HSE06 on r2SCAN geometries gives an O atom (bonded to 1 In, 1 Ga and 1 Zn at 1.83 to 2.10 Å) in amorphous InGaZnO4 (cooled at 3 K/ps) (defect-free, quenched sample 4) (remark: such values missed their lab check; a learned potential made the glass) a quadrupole coupling C_Q of ¹⁷O of 3.71 MHz.
DFT-r2SCAN predicts that an O atom (of a hydroxyl; neighbours Ga at 1.89 Å (which has 4 O), In at 2.16 Å (6 O); H at 1.010 Å; 1.01 Å from the defect) at interstitial H (charge -1; as a hydroxyl; nearest metals Ga at 2.4 Å, Ga at 2.5 Å, In at 2.6 Å, Zn at 3.0 Å and In at 3.1 Å) in amorphous phase of In-Ga-Zn-O with 5:1:3 cation stoichiometry (remark: such values missed their lab check; a learned potential made the glass; it may ionize in a larger cell; metals trap two of the electrons, and in HSE06 such forms are almost never as stable as charge +1; includes a lasting rearrangement of the glass; the sign means little, as η is near 1) has a quadrupole coupling C_Q of ¹⁷O of 5.00 MHz and a field-gradient asymmetry η of 0.82.
LAK on r2SCAN geometries gives an O atom (bonded to 3 Ga at 1.88 to 1.95 Å) in amorphous phase of In-Ga-Zn-O with 2:2:1 cation stoichiometry (defect-free, quenched sample 7) (remark: such values missed their lab check; a learned potential made the glass) a quadrupole coupling C_Q of ¹⁷O of 5.98 MHz.
HSE06 on r2SCAN geometries gives an O atom (bonded to 2 In and 2 Zn at 1.91 to 2.36 Å) in amorphous In-Zn oxide (In:Zn = 1:2) (defect-free, quenched sample 1) (remark: such values missed their lab check; a learned potential made the glass) a quadrupole coupling C_Q of ¹⁷O of 2.37 MHz.
DFT-r2SCAN gives an O atom (bonded to 2 In and 2 Zn; to 3 In and 2 Zn without the defect; 3.57 Å from the defect) at interstitial H (charge -1; as a hydroxyl; nearest metals Zn at 2.4 Å, Zn at 2.4 Å, In at 2.5 Å, In at 2.6 Å and Zn at 3.4 Å) in amorphous indium-zinc oxide (1:3 In:Zn) (remark: such values missed their lab check; a learned potential made the glass; it may ionize in a larger cell; metals trap two of the electrons, and in HSE06 such forms are almost never as stable as charge +1) a quadrupole coupling C_Q of ¹⁷O of 1.30 MHz and a field-gradient asymmetry η of 0.45.
HSE06 on r2SCAN geometries gives an O atom (bonded to 2 In, 1 Ga and 1 Zn; to 1 In, 1 Ga and 1 Zn without the defect; 4.00 Å from the defect) at interstitial H (charge -1; as a hydroxyl; nearest metals In at 2.6 Å, In at 2.7 Å, Zn at 2.8 Å, Ga at 2.8 Å and Zn at 3.2 Å) in amorphous phase of In-Ga-Zn-O with 2:1:1 cation stoichiometry (remark: such values missed their lab check; a learned potential made the glass; it may ionize in a larger cell; metals trap two of the electrons, and in HSE06 such forms are almost never as stable as charge +1) a quadrupole coupling C_Q of ¹⁷O of -2.90 MHz.
HSE06 on r2SCAN geometries gives an O atom (bonded to 3 In; 3.50 Å from the defect) at interstitial H (charge -1; as a hydroxyl; nearest metals Zn at 2.6 Å, In at 2.7 Å, In at 2.8 Å, Zn at 2.9 Å and In at 3.1 Å) in amorphous In-Zn oxide (In:Zn = 2:1) (remark: such values missed their lab check; a learned potential made the glass; it may ionize in a larger cell; metals trap two of the electrons, and in HSE06 such forms are almost never as stable as charge +1) a quadrupole coupling C_Q of ¹⁷O of 3.58 MHz.
DFT-r2SCAN predicts that an O atom (bonded to 1 In, 1 Ga and 1 Zn; 2.82 Å from the defect) at an O vacancy holding two H (charge +2; as one H on metal and a hydroxyl; the missing O was bonded to 1 In, 1 Ga and 2 Zn; nearest metals Ga at 1.8 Å, Zn at 2.1 Å, In at 2.5 Å, Zn at 2.9 Å and Zn at 3.5 Å) in amorphous phase of In-Ga-Zn-O with 4:2:3 cation stoichiometry (remark: such values missed their lab check; a learned potential made the glass) has a quadrupole coupling C_Q of ¹⁷O of 5.05 MHz and a field-gradient asymmetry η of 0.34.
HSE06 on r2SCAN geometries gives an O atom (bonded to 3 In and 1 Ga; 3.58 Å from the defect) at interstitial H (charge -1; as a hydroxyl; nearest metals In at 2.6 Å, In at 2.6 Å, In at 3.2 Å, Ga at 3.2 Å and In at 3.3 Å) in amorphous In-Ga oxide (In:Ga = 3:1) (remark: such values missed their lab check; a learned potential made the glass; it may ionize in a larger cell; metals trap two of the electrons, and in HSE06 such forms are almost never as stable as charge +1) a quadrupole coupling C_Q of ¹⁷O of -1.28 MHz.
LAK on r2SCAN geometries predicts that an O atom (bonded to 2 In and 2 Zn; 3.38 Å from the defect) at an O vacancy holding two H (charge 0; as two H on metals; the missing O was bonded to 1 In, 1 Ga and 1 Zn; nearest metals Zn at 1.9 Å, Ga at 1.9 Å, In at 2.3 Å, Zn at 3.4 Å and Zn at 3.5 Å) in amorphous phase of In-Ga-Zn-O with 5:1:6 cation stoichiometry (remark: such values missed their lab check; a learned potential made the glass; the sign means little, as η is near 1) has a quadrupole coupling C_Q of ¹⁷O of 3.30 MHz.
LAK on r2SCAN geometries gives an O atom (neighbours Zn at 1.98 Å (which has 4 O), In at 2.12 Å (4 O), In at 2.12 Å (6 O), In at 2.35 Å (5 O); 3.92 Å from the defect) at interstitial H (charge -1; as H on metal; nearest metals In at 1.8 Å, In at 1.9 Å, Zn at 2.2 Å, Zn at 2.9 Å and Zn at 3.2 Å) in amorphous In-Ga-Zn oxide (In:Ga:Zn = 1:1:2) (remark: such values missed their lab check; a learned potential made the glass; usually not the lowest form at this charge; includes a lasting rearrangement of the glass; the sign means little, as η is near 1) a quadrupole coupling C_Q of ¹⁷O of 2.41 MHz and a field-gradient asymmetry η of 1.
DFT-r2SCAN predicts that an O atom (bonded to 3 Ga; 3.67 Å from the defect) at an O vacancy (charge +2; the missing O was bonded to 3 Ga; nearest metals Ga at 1.9 Å, Ga at 2.0 Å, Ga at 2.1 Å, Ga at 2.7 Å and Ga at 2.9 Å) in amorphous Ga2O3 (a-Ga2O3) (remark: such values missed their lab check; a learned potential made the glass) has a quadrupole coupling C_Q of ¹⁷O of 5.49 MHz and a field-gradient asymmetry η of 0.07.
LAK on r2SCAN geometries gives an O atom (bonded to 1 In and 3 Zn; 4.00 Å from the defect) at an O vacancy (charge +2; the missing O was bonded to 2 In and 2 Zn; nearest metals In at 1.8 Å, Zn at 2.2 Å, Zn at 2.5 Å, In at 2.9 Å and Zn at 3.2 Å) in amorphous indium-zinc oxide (1:5 In:Zn) (remark: such values missed their lab check; a learned potential made the glass) a quadrupole coupling C_Q of ¹⁷O of 1.24 MHz.
HSE06 on r2SCAN geometries predicts that an O atom (bonded to 3 In; 2.87 Å from the defect) at an O vacancy (charge +2; the missing O was bonded to 3 In; nearest metals In at 2.2 Å, In at 2.4 Å, In at 2.6 Å, In at 3.2 Å and In at 3.6 Å) in amorphous In2O3 (a-In2O3) (remark: such values missed their lab check; a learned potential made the glass) has a quadrupole coupling C_Q of ¹⁷O of 5.56 MHz.
HSE06 on r2SCAN geometries predicts that an O atom (bonded to 3 Ga; 3.14 Å from the defect) at an O vacancy holding one H (charge -1; as H on metal; the missing O was bonded to 2 Ga and 1 Zn; nearest metals Ga at 1.2 Å, Ga at 1.8 Å, Zn at 2.5 Å, Ga at 3.3 Å and Ga at 3.3 Å) in amorphous gallium-zinc oxide (5:1 Ga:Zn) (remark: such values missed their lab check; a learned potential made the glass; metals trap two of the electrons, and in HSE06 such forms are almost never as stable as charge +1) has a quadrupole coupling C_Q of ¹⁷O of 6.84 MHz.
DFT-r2SCAN predicts that an O atom (bonded to 1 Ga and 4 Zn at 1.84 to 2.49 Å) in amorphous In-Ga-Zn oxide (In:Ga:Zn = 1:3:6) (defect-free, quenched sample 2) (remark: such values missed their lab check; a learned potential made the glass; the sign means little, as η is near 1) has a quadrupole coupling C_Q of ¹⁷O of 2.68 MHz and a field-gradient asymmetry η of 0.96.